| crystal | system | theory | remark | isotropic ¹³C hyperfine coupling a [MHz] | axial ¹³C hyperfine coupling b (A∥ = a + 2b) [MHz] | net spin on the atom (in its Voronoi cell) [electrons] |
|---|---|---|---|---|---|---|
| diamond (carbon) | oxygen–vacancy pair (O(C)–V(C)), charge +1, spin 1/2, about Cs symmetry, nucleus: C with 4 C at 1.54 to 1.57 Å, 4.39 Å from the atom with the most spin, mean of 2 alike | DD-PBE0 on HSE06 geometries | may be spin-contaminated | -16.7 | -3.00 | -0.024 |